DFT results

At the r²SCAN level, the (010) face of potassium titanium telluride KTiTe$_2$ (space group P2/c) shows a surface energy per unit area of 0.27 J/m2.
At the r²SCAN+rVV10 level, the (10-1) face of cadmium lead arsenide CdPbAs$_8$ (space group P-1) shows a surface energy per unit area of 0.48 J/m2.
According to r²SCAN, the (21-31) face of Fe$_6$SeO$_{12}$ (space group R-3) has a surface energy per unit area of 0.95 J/m2.
According to r²SCAN+rVV10, the (310) surface of RbAgMoS4 (space group I-4) (remark: may be polar) has a surface energy per unit area of 0.31 J/m2.
At the r²SCAN level, the (110) face of zirconium tantalum nitride Zr$_8$TaN$_9$ (space group I4/mmm) shows a surface energy per unit area of 1.48 J/m2.
At the r²SCAN level, the (130) face of titanium nitride Ti$_4$N (space group Cmmm) shows a surface energy per unit area of 2.11 J/m2.
At the r²SCAN+D4 level, the (0001) face of Sb$_2$Po$_2$S (space group R-3m) shows a surface energy per unit area of 0.15 J/m2.
According to r²SCAN+rVV10, the (001) face of ordered TlSbSe$_{0.5}$S$_{1.5}$ (space group P-1) has a surface energy per unit area of 0.24 J/m2.